Computed values

With r2SCAN meta-GGA, we obtain for the (1 0 0) face of Nb1 Sb1 Ti1 in I4mm (5.3 Å thick layer) a γ_surf of 1.84 J/m².

Calculations on the (1 0 0) face of Bi1 Mg8 in I4/mmm (14.6 Å thick layer) with DFT-LDA (remark: doubtful: it includes the strain energy of another functional's geometry) yield a γ_surf of 0.76 J/m².

Calculations on the (1 0 0) face of As1 La1 Pd1 Rh1 Sb1 in P4/nmm (4.5 Å thick layer) with HSE06 hybrid DFT (remark: doubtful: it includes the strain energy of another functional's geometry) yield a γ_surf of 0.98 J/m².

With DFT (PBEsol), we obtain for the (1 0 0) face of Bi1 Ca2 Pd2 in C2/c (9.7 Å thick layer) a γ_surf of 0.85 J/m².

With PET-MAD-S 1.6 (machine-learned potential), we obtain for the (112̄0) face of C1 Ga1 Hf2 in R3̄m (9.8 Å thick layer) a γ_surf of 2.49 J/m².

With DFT (PBEsol), we obtain for the (0 1 0) face of Au1 Ca1 Sc1 Te3 in P2₁/m (10.3 Å thick layer) a γ_surf of 0.64 J/m².

With r2SCAN meta-GGA, we obtain for the (11-20) surface of Na2Nb2Se3S in P3m1 (7.0 Å film) a γ_surf of 1.08 J/m².

Calculations on the (1 0 0) face of Ga3 Nb1 Ti4 in I4/mmm (10.9 Å thick layer) with HSE06 hybrid DFT (remark: doubtful: it includes the strain energy of another functional's geometry) yield a γ_surf of 2.00 J/m².